HSE06@PBE gives SrAl2HfO6 [Imm2] a calculated smallest valence-to-conduction band gap at the same k-point of 5.943 eV.

HSE03 predicts that NaCl-type cadmium(II) sulfide has a calculated smallest valence-to-conduction band gap at the same k-point of 2.771 eV. Measurements on CdS (wurtzite, P63mc) find a band gap of 2.5 eV (bulk).

HSE06@PBE gives K4AgAuBi2 [C2/m] (+1% biaxial strain in the (100) plane, other dimensions held) a calculated smallest valence-to-conduction band gap at the same k-point of 1.593 eV.

PBE+D2 gives GaN [P63/mmc] a calculated smallest valence-to-conduction band gap at the same k-point of 1.669 eV. Experiment gives GaN (P63mc) a band gap of 3.4 eV (bulk).

HSE06@PBE gives PbZnSSe [P3m1] a calculated smallest valence-to-conduction band gap at the same k-point of 1.821 eV.

HSE06@PBE gives LaYAl2O6 [I-42m] a calculated smallest valence-to-conduction band gap at the same k-point of 5.439 eV.

r2SCAN+D3(BJ) predicts that LiOH [P4/nmm] (+2% biaxial strain in the (001) plane) has a calculated smallest valence-to-conduction band gap at the same k-point of 4.995 eV.

RPBE+D3 predicts that BaCl2 [P-3m1] has a calculated smallest valence-to-conduction band gap at the same k-point of 5.266 eV.